At the optB86b-vdW on r2SCAN geometries level, the point defect Laᵢ in hexagonal Ta₅N₆ (space group P6₃/mcm) (remark: not checked against measurements) shows a solution energy (against bulk La) of 2.05 eV.
According to RPBE, Cu replacing Al at the coincidence interface between Al₃Sc(111) and Ti(0001) (A = 0.87 nm² per solute, coincidence lattice of 1:4 surface meshes, azimuthal rotation 0°, Ti strained by -1.6% and -1.6%) (remark: not checked against measurements; an idealized interface, with no sites tried inside the Ti) has a segregation energy from a substitutional site in bulk Al3Sc (negative if bound) (most stable site) of 0.25 eV.
At the r²SCAN level, cleavage fracture on a (111) plane decorated with Mo_Rh substitutional defects in cubic Rh (space group Fm3̄m) (1 Mo per 4 primitive in-plane unit cells (planar density 4.0 × 10¹⁴ cm⁻²), electrically neutral cell, fracture plane between layers initially 2.19 Å apart) (remark: r2SCAN probably overstates the clean faces' magnetism) shows a rigid separation energy (at a rigid opening of 0.25 Å) of 0.459 J/m², a rigid separation energy (at a rigid opening of 0.45 Å) of 1.146 J/m², a rigid separation energy (at a rigid opening of 0.65 Å) of 1.862 J/m², a rigid separation energy (at a rigid opening of 0.9 Å) of 2.661 J/m², a rigid separation energy (at a rigid opening of 1.4 Å) of 3.788 J/m² and a rigid separation energy (at a rigid opening of 2.2 Å) of 4.598 J/m².
At the PBEsol on r2SCAN geometries level, substitutional Pd on the Ti site in amorphous Ru₅₀Ti₅₀ (mean across local environments, one per site) (remark: not checked against measurements; a learned potential made the glass; only 1 site gave a value) shows a substitution energy (against bulk Pd and bulk Ti) of 0.49 eV.
At the RPBE on r2SCAN geometries level, vacancy-mediated vanadium diffusion in cubic IrAl (space group Pm3̄m) (occupying the Ir lattice site, associated with a missing Ir atom) (remark: not checked against measurements) shows a solute-vacancy binding energy (positive if they attract) of 0.05 eV.
According to rev-vdW-DF2, SiHCl₃/Si-terminated NbSi₂(101̄2) with an Nb precoverage of 16.9 nm⁻² (surface cell area 1.53 nm²) (remark: the surface itself rearranges; the layer rearranges into a lower form than its reference; an adsorbed state may be short-lived; it may split as it lands; the layer is metastable) has a net Bader charge on the adsorbate of -0.22 e, a work function change on adsorption of -0.34 eV and a highest harmonic wavenumber of the adsorbate of 2149 cm-1.
According to LAK on r2SCAN geometries, crystalline InGaZnO₄ (R3m) at a substitutional Mn doping level of 1.4×10²¹/cm³ (Zn-site fraction 11.1%) (crystal with separate Ga and Zn layers, neutral dopants in a periodic supercell, undoped r2SCAN lattice parameters, without SOC) (remark: not checked against measurements; the valence band edge is ill-defined) has a calculated mean energy of the second-lowest majority-spin impurity band in the gap (above the valence band edge) of 1.25 eV, a calculated bottom of the second-lowest majority-spin impurity band in the gap (above the valence band edge) of 1.19 eV, a calculated top of the second-lowest majority-spin impurity band in the gap (above the valence band edge) of 1.31 eV, a filling of the second-lowest majority-spin impurity band in the gap of 100 %, a share on Mn of the second-lowest majority-spin impurity band in the gap of 70 % and a share on Mn's neighbors of the second-lowest majority-spin impurity band in the gap of 21 %.
According to HSE06 on r2SCAN geometries, an In atom (bonded to 6 O; 2.62 Å from the defect) at interstitial H (charge +1; as a hydroxyl; nearest metals In at 2.6 Å, In at 2.6 Å, In at 2.6 Å, In at 2.8 Å and Zn at 2.8 Å) in amorphous indium zinc oxide with an atomic In:Zn ratio of 5:1 (remark: such values missed their lab check, which had only other elements; a learned potential made the glass; includes a lasting rearrangement of the glass) has a quadrupole coupling C_Q of ¹¹⁵In of -193 MHz.
According to rev-vdW-DF2 + harmonic transition-state theory, N diffusion toward the bulk at the Mo(111) surface (N_ads → N_sub for the weakest-bound of 5 adatoms per cell (9.7 atoms nm⁻²), minimum-energy sites, subsurface site taken within the first 2.15 Å, coadsorbates staying on the surface) (remark: not checked against measurements; the layer reconstructs the surface, and other reconstructions may be lower; a whole plane shifted sideways, so it may depend on the slab's size; rough, as the saddle is mainly a motion of other atoms; the saddle leads to a state with another adatom moved) has a log10 of the rate constant in s⁻¹ (200 °C) of -8.7, a log10 of the rate constant in s⁻¹ (300 °C) of -5.0 and a log10 of the rate constant in s⁻¹ (400 °C) of -2.3.
At the r²SCAN level, the recoil ejection of Zr from the surface of hydroxylated monoclinic ZrO2(-111), with 4.5 bridging OH per nm² (kick along the outward normal to the Zr atom, which has 6 Zr-O bonds to the surface and lies 2.05 Å below the highest atom, 1.33 nm² cell at 0 K) (remark: not checked against measurements; the free atom's calculated spin isn't the real one's) shows a frozen-atom removal energy (to take neutral Zr far away with every atom frozen) of 23.43 eV.
At the HSE06 level, the point defect As_P in cubic ordered Ga₀.₂₅Al₀.₇₅P (space group P4̄3m) (ordered compound, μ_i set to the pure elements) (remark: not checked against measurements) shows a formation energy with Fermi level in mid gap of 0.26 eV, a most stable charge with Fermi level in mid gap of 0.00 e and a formation energy with Fermi level at valence band top (charge 0) of 0.26 eV.
At the HSE06 ΔSCF level, an Al atom (bonded to 3 O at 1.75 to 1.78 Å and 1 N at 1.84 Å; bonded to the added N; 1.7 Å into the amorphous Al2O3 from the interface) at an O vacancy with 2 N in place of 2 O beside it (charge +2; 0.6 Å into the amorphous Al2O3 from the interface) in a stack of a-Al₂O₃/a-InGaZnO₄ stack (remark: atoms' shifts narrowly missed their lab check; one small model of the interface; includes a wider rearrangement of the stack; an unsure alignment; atoms move off their sites; the frozen core made Al's shifts 12% off in test molecules) shows a core-level Al 2p binding-energy shift (relative to the mean line inside the amorphous Al2O3 without the defect) of -0.09 eV.